compound & symmetry & system & method & remark & result \\
\hline
AlIr & Pm-3m & free-standing 0.78 nm thick (111) film, 9 atomic planes, both outermost planes Al, [1-21] transport at 300 K & PBEsol + non-self-consistent spin-orbit coupling on rescaled r2SCAN geometries & not checked against measurements & width-normalized ballistic conductance at ΔEF = -0.2 eV 5.16 G₀/nm; width-normalized ballistic conductance at ΔEF = -0.1 eV 4.90 G₀/nm; width-normalized ballistic conductance at ΔEF = +0.1 eV 5.50 G₀/nm; width-normalized ballistic conductance at ΔEF = +0.2 eV 5.75 G₀/nm \\
1,4-di-tert-butyl-1,4-diazabutadiene adsorbed on hydroxylated α-Al2O3(0001), with 15.3 bridging OH per nm² & - & not dissociated, surface concentration 0.73E14 cm-2 & ωB97M-V//r2SCAN+rVV10 & not checked against measurements & adsorption energy (negative if bound) -1.01 eV \\
the gas-phase dissociative electron attachment e⁻ + BCl2(SMe) → BCl2 + SMe⁻ & - & - & CCSD(T)//ωB97X-D3(BJ) & not checked against measurements & thermochemical reaction threshold ΔE(0 K) 2.63 eV \\
bare Mo(110) surface & - & N atom (in C8H24N4Ta; bonded to 2 C and Ta, and to Mo of the surface; N-C 1.46 to 1.47 Å, N-Ta 2.15 Å, N-surface Mo 2.27 Å) of reacted Ta(NMe2)5 (split into C8H24N4Ta (on Mo) and C2H6N (on Mo)), adsorbed at an areal density of 0.89/nm² & r2SCAN ΔSCF on r2SCAN+rVV10 geometries & not checked against measurements; other products may be lower & N 1s core-level shift with respect to the mean of the nonequivalent N sites bound to 2 C and Ta in gaseous PDMAT after adding the adsorbate-free surface's work function 0.73 eV; initial-state part of the N 1s shift (relative to N bonded to 2 C and Ta in gaseous Ta(NMe2)5, the mean over its unlike such atoms, after adding the adsorbate-free surface's work function) 2.82 eV; final-state (screening) part of the N 1s shift (relative to N bonded to 2 C and Ta in gaseous Ta(NMe2)5, the mean over its unlike such atoms, after adding the adsorbate-free surface's work function) -2.09 eV \\
gaseous GaEt2Cl & - & name: chlorodiethylgallium & ωB97M-V//ωB97X-D3(BJ) & - & positive-ion energy change on relaxing from the neutral's geometry -0.66 eV \\
*CH2N → *HCN + *H on Al3Ti(110) (Al-terminated) & - & - & r2SCAN+rVV10//rev-vdW-DF2 & not checked against measurements & surface reaction energy ΔE, each adsorbate in its own cell 0.74 eV \\
[YF3(H2O)4] in aqueous solution & - & capped octahedral, singlet & ωB97M-V/SMD//B3LYP-D4 with no outer waters & - & highest occupied MO energy -11.724 eV; LUMO energy (may be a diffuse state) 0.502 eV; Gibbs energy of solvation in a continuum solvent -216.8 kJ mol⁻¹; electric dipole moment 9.61 D \\
bare W(110) & - & reaction SiMe2(C2H4CF3)(NMe2) → C7H15F3NSi* + H* (by C-H scission; SiMe2(C2H4CF3)(NMe2) = (dimethylamino)dimethyl(3,3,3-trifluoropropyl)silane), 1.13 nm² cell & rev-vdW-DF2//r2SCAN+rVV10 & not checked against measurements & reaction energy before product desorption, relative to the separated reactants, with the surface annealed -2.12 eV \\
the gas-phase dissociative ionization e⁻ + CFBr3 → CBr3⁺ + F + 2 e⁻ & - & - & PBE0-D3(BJ)//ωB97X-D3(BJ) & - & thermochemical reaction threshold ΔE(0 K) 12.10 eV \\
AgAuTe4 & P2/c & r2SCAN structure, axes b < a < c & r2SCAN & without dispersion, so weakly bound layers or chains may lie too far apart; its Fermi surface is small, so slight doping could change this greatly; it has a gap, or nearly one, in some functional, so may be no metal & mean Fermi velocity vF 3.27 ×10⁵ m/s \\
AlMgSi & Pnma & - & r2SCAN & not checked against measurements & Fermi surface area (both spin channels included) 20.7 Å⁻²; mean Fermi velocity vF 9.86 ×10⁵ m/s; N(EF) 0.250 states/(eV atom) \\
surface dissociation of adsorbed N2 to 2 adsorbed N atoms on the silicon-terminated (10-12) facet of NbSi2 & - & - & harmonic transition-state theory on RPBE//rev-vdW-DF2 & - & base-10 logarithm of the forward reaction rate constant in s⁻¹ at 200 °C 1.0; base-10 logarithm of the forward reaction rate constant in s⁻¹ at 300 °C 2.9; base-10 logarithm of the forward reaction rate constant in s⁻¹ at 400 °C 4.1; log10 of the reaction probability per incident gas molecule at 300 °C -12.6 \\
Os on W's site in free-standing monolayer 2H-WS2 & - & - & r2SCAN+rVV10 & a lower bound, as the guest's own compounds aren't counted; not checked against measurements & formation energy of the neutral defect (W-rich, Os from hcp Os) 3.37 eV; formation energy of the neutral defect (S-rich, Os from hcp Os) 0.82 eV \\
neutral Mg atom interacting with a neutral S atom in vacuum & - & lowest-lying state found, unrestricted orbitals & scalar-relativistic Hartree-Fock & unlike r2SCAN's & excess of α over β electrons at an interatomic distance of 0.125 Å 2; excess of α over β electrons at an interatomic distance of 0.15 Å 2; excess of α over β electrons at an interatomic distance of 0.3 Å 4; excess of α over β electrons at an interatomic distance of 2 Å 2 \\
reaction Ru(PhEt)* → Ru(cyclo[C(CHCH3)CHCHCHCHCH])* + H* on Ru(10-11) & - & PhEt: ethylbenzene & r2SCAN+rVV10//rev-vdW-DF2 & the same calculation in rev-vdW-DF2 missed its lab check & transition-state energy relative to the adsorbed reactant 0.56 eV \\
neutral Fe atom interacting with a neutral W atom in vacuum & - & lowest-energy state found, with respect to the isolated atoms & scalar-relativistic Hartree-Fock & not checked against measurements & E_int at R = 0.7 Å 691.7 eV; E_int at R = 0.8 Å 384.6 eV; E_int at R = 0.9 Å 221.8 eV \\